Calculations on the removal of one surface atom as SiBr2(g) on adatom–rest-atom Si(111)(2×2) dosed from the pristine state to 3.9 adsorbed HBr per nm² (1.53 nm² cell) with HSE06//r2SCAN+rVV10 (remark: not checked against measurements; a rebuilt layer, which a real surface needn't reach; an upper bound) yield an E_rem, lowest value among the sites found, any ligands sourced from the surface of 3.66 eV.
Calculations on the oxidation of the Si–Ge bond in the SiGe cluster model SiH₃-GeH₃ by H₂SO₅ in aqueous solution (3 further explicit waters, etchant at 1 mol/L, its parts already together, one-step oxidation) with LC-ωPBE-D3(BJ)/SMD//B3LYP-D4 (remark: this method missed its lab check; the change with temperature is unreliable; ωB97M-V's barriers for Ge and SiGe are far above those from measured etch rates) yield a log₁₀(k_TST/s⁻¹) per bond (80 °C, [preassociated etchant] = 1 M) of -10.4 and a log₁₀(k_TST/s⁻¹) per bond (130 °C, [preassociated etchant] = 1 M) of -8.6.
With r2SCAN with a full core hole, we obtain for an O atom (neighbours Ga at 1.91 Å (which has 4 O), Zn at 1.98 Å (4 O), Zn at 2.12 Å (4 O), Zn at 2.13 Å (5 O); 2.46 Å from the defect) at an O vacancy (charge +2; the missing O was bonded to 1 In, 1 Ga and 2 Zn; nearest metals Zn at 1.5 Å, Ga at 2.3 Å, In at 2.4 Å, Ga at 3.2 Å and Zn at 3.3 Å) in low-density a-InGaZnO₄ model with ρ = 5.53 g·cm⁻³ (1 eV broadening, energy scale calibrated to ZnO's measured peak) (remark: such values missed their lab check; a learned potential made the glass) an oxygen K-edge photoabsorption onset (defined by σ reaching 0.25 Mb) of 532.08 eV, an absorption-weighted mean photon energy ⟨E⟩ at the O K edge from 528 to 548 eV of 538.30 eV, an O K-edge XAS peak position (1st of 3 peaks) of 534.1 eV, a position of the 2nd of 3 oxygen K-edge absorption peaks of 536.1 eV and an O K-edge absorption peak energy (3rd of 3 peaks) of 541.4 eV.
Calculations on one O atom captured by the C monovacancy in TiC [Fm3̄m, #225] (O next to 6 Ti, including the vacancy's formation, O taken from H2O with release of H2, removed C referred to the pure element) with RPBE on rescaled r2SCAN geometries (remark: not checked against measurements) yield an energy of solution ΔE_sol (ZPE not included) of -1.43 eV and an energy of solution corrected for zero-point vibrations using r2SCAN frequencies of -1.65 eV.
Calculations on a Si dangling bond (backed by three N) after F addition, near the interface of Si₃N₄ on the polar faces of GaN (5.1 Å into the amorphous Si3N4 from interface 2, the N face, (000-1), of GaN against Si3N4) with DFT-r2SCAN (remark: one site in one model; the site was built around H, so may be tight; a lower structure may be missing; not checked against measurements) yield an E_pass (vs. F₂ molecules, EF at GaN midgap, exothermic if negative) of -5.83 eV and a reaction energy for defect + HF → passivated defect + 1/2 H₂ (negative if exothermic), Fermi level at midgap of GaN of -3.01 eV.
With DFT-HSE06, we obtain for Ni_{Si} in hafnon (HfSiO₄) (with the pure elements as reservoirs) (remark: a lower state may be missing; a hybrid suits this metal reservoir poorly; not checked against measurements) a defect formation energy ΔHD,q (q = -3, EF = EV) of 20.55 eV.
With HSE06 on r2SCAN geometries, we obtain for an O atom (bonded to 3 In; 3.43 Å from the defect) at an O vacancy holding two H (charge +2; as one H on metal and a hydroxyl; the missing O was bonded to 2 In, 1 Ga and 1 Zn; nearest metals In at 2.2 Å, Zn at 2.2 Å, In at 2.3 Å, Ga at 2.3 Å and In at 3.4 Å) in amorphous 5:1:3 indium-gallium-zinc oxide (remark: such values missed their lab check; a learned potential made the glass) a C_Q(¹⁷O) of 4.41 MHz.
With PBEsol (partly with r2SCAN force constants) + T-matrix and Boltzmann transport, we obtain for Cᵢ in c-BN (charge -1, 1 unpaired electron, no free-carrier scattering, 1e20 defects/cm³) (remark: the same calculation in r2SCAN missed its lab check on dopants that give free carriers; the defect's scattering is probably a little low; leaves out scattering by the defect's spin or reorientation; from a small supercell, whose images affect the defect strongly) a mode-averaged phonon-defect scattering rate at ν = 3 THz of 0.50 ns⁻¹, a mode-averaged phonon-defect scattering rate at ν = 4 THz of 2.0 ns⁻¹, a mode-averaged phonon-defect scattering rate at ν = 6 THz of 36 ns⁻¹, a mode-averaged phonon-defect scattering rate at ν = 8 THz of 150 ns⁻¹, a mode-averaged phonon-defect scattering rate at ν = 12 THz of 130 ns⁻¹ and a mode-averaged phonon-defect scattering rate at ν = 16 THz of 120 ns⁻¹.
Calculations on aqueous-phase [Ce(H₂P₂O₇)(H₂O)₇]+ (capped square antiprismatic, doublet, ligand bound by 2 phosphoryl O, protonated at phosphoryl O ×2; ligand, in any protonation state: pyrophosphate) with ωB97M-V/SMD//B3LYP-D4 with no outer waters yield a HOMO eigenvalue of -8.965 eV, an energy of the lowest unoccupied molecular orbital (which may be diffuse) of 0.308 eV, a continuum-model energy of solvation of -514.5 kJ/mol and a dipole moment relative to the centre of mass of 26.85 D.
With HSE06 ΔSCF on r2SCAN+rVV10 geometries, we obtain for a Ga atom (bonded to 3 C, and to As of the surface) of intact adsorbed GaMe3 on pristine GaAs(110) (coverage 0.74 per nm²) (remark: not checked against measurements; at best metastable, as a reacted form is lower) a XPS shift ΔEB of Ga 2p3/2 relative to Ga with 3 C neighbours in trimethylgallium vapour of -2.17 eV.
With rev-vdW-DF2, we obtain for an ordered monolayer of the phosphonic acid C4H11O3P (R-PO(OH)2 → RPO3* + H2, R = butyl) on bare (111)-oriented gold surface (3.43 molecules per nm², 1 per cell) (remark: this kind of calculation missed its lab check; such tilts were far too large; without the herringbone reconstruction) a chain tilt with respect to the substrate normal of 86 °.
Calculations on Hf diffusion by exchange with a vacancy in Ta₂N [P3̄1m, #162] (on Ta's site, paired with a vacancy of Ta) with optB86b-vdW on r2SCAN geometries (remark: the same calculation in r2SCAN missed its lab check) yield an Ea for diffusion at constant cv of 3.55 eV.
Calculations on the nearest metal to an H on metal at an O vacancy holding one H (charge +1) in non-crystalline Ga-Zn oxide of metal composition Ga:Zn = 1:5 with r2SCAN ΔSCF (remark: not checked against measurements; a learned potential made the glass; without the cell's charged background, about 0.2 eV higher per unit of positive charge; some sites include a lasting rearrangement of the glass) yield a Ga 2p binding energy minus its mean value in the defect-free film (averaged over 10 Ga sites) of 0.30 eV, a lower end of the range of Ga 2p binding-energy shifts ΔEb at 10 Ga sites (zero at the Ga mean of the film without defects) of -0.51 eV, a Ga 2p chemical shift with respect to the average Ga 2p binding energy in the defect-free film, highest of 10 sites where that atom is gallium of 0.68 eV, a Zn 2p binding energy minus its mean value in the defect-free film (averaged over 12 Zn sites) of 0.34 eV, a lower end of the range of Zn 2p binding-energy shifts ΔEb at 12 Zn sites (zero at the Zn mean of the film without defects) of -0.06 eV and a Zn 2p chemical shift with respect to the average Zn 2p binding energy in the defect-free film, highest of 12 sites where that atom is zinc of 0.77 eV.
Calculations on the Mg_{Al}-Ca_{Al} associate in 2H-AlN (charge 0, spin 1, about Cs symmetry, nucleus: N with 4 Al at 1.86 to 1.90 Å, 2.79 Å from the atom with the most spin, mean of 2 alike) with DD-PBE0 on HSE06 geometries (remark: the ground state is unsure; the sign means little, as η is near 1) yield a ¹⁴N nuclear quadrupole coupling constant of -0.18 MHz.
With B3LYP-D4/C-PCM, we obtain for the aqueous cleavage of the Si-O bond of Si(C(CH3)3)(OH)2-OSiH3 (a cluster model of a low-k film or a silane's monolayer) by HF with H3O⁺ (3 further explicit waters, etchant at 1 mol/L, its parts already together, associative path) (remark: this method missed its lab check) a Gibbs free energy rise ΔG (25 °C, between the two barrier-defining points of ωB97M-V) of 81.5 kJ/mol.
Calculations on the Fᵢ-Bi_{Ge} associate in diamond-cubic Ge [Fd3̄m, #227] (in its lowest form at each charge) with DFT-HSE06 yield a lowest principal elastic dipole moment at charge 0 (positive sign: defect expands the lattice) of 10.4 eV, a middle principal value of the elastic dipole tensor Pij at q = 0 (positive = expands the crystal) of 10.4 eV and an elastic dipole tensor, max. principal value (q = 0, > 0 for expansion) of 11.9 eV.